Bi monomer at a close-packed step on Al(100)
functional: DFT (PBEsol)
remark: the same calculation in r2SCAN+rVV10 missed its lab check on metal adatoms
E_ad at the lower side of the step edge (isolated-atom reference, negative = stable): -3.618 eV